First-principles data

Calculations on the In(Ge) defect in Bi2GeO5 (Cmc21) with r²SCAN, against HSE06's band edges yield an EA − EV for In of 0.71 eV and an ionisation energy of the defect's deepest level with respect to the closer band edge of 0.71 eV.